Computed values

| compound | system | method | remark | result |
|---|---|---|---|---|
| a-InGaZnO4 (cooling rate 3 K/ps) | In atom (bonded to 6 O at 2.09 to 2.28 Å), defect-free, melt-quenched sample 7 | r²SCAN | such values missed their lab check, which had only other elements; a learned potential made the glass | nuclear quadrupole interaction constant C_Q(¹¹⁵In) -169 MHz; η (EFG) 0.46 |
| amorphous In2O3 | In atom (bonded to 7 O at 2.19 to 2.42 Å), defect-free, quenched sample 4 | HSE06 on r2SCAN geometries | such values missed their lab check, which had only other elements; a learned potential made the glass; the sign means little, as η is near 1 | nuclear quadrupole interaction constant C_Q(¹¹⁵In) 157 MHz |